First-principles data

formula & space group & system & functional & remark & result \\
\hline
C$_5$H$_5$AgClN$_3$O$_3$ & P2$_1$2$_1$2, #18 & F$_\text{O}$, crystallographic site 4c, frac. coords. [0.13, 0.4, 0.53] & hybrid DFT (HSE06) & - & donor level (+1/0) above E$_v$ 0.41 eV; donor ionization energy (+1/0) 3.31 eV; acceptor ionization energy (0/−1) 1.03 eV; acceptor level (0/−1) below E$_c$ 2.69 eV \\
ZnGa$_3$ON$_3$ & P1, #1 & Vac$_\text{O}$, position 1a, x/a = 0.48, y/b = 0.48, z/c = 0.7 & hybrid DFT (HSE06) & further charges may be stable & transition level (+2/0) above E$_v$ 0.94 eV; transition level (+2/0) below E$_c$ 1.68 eV \\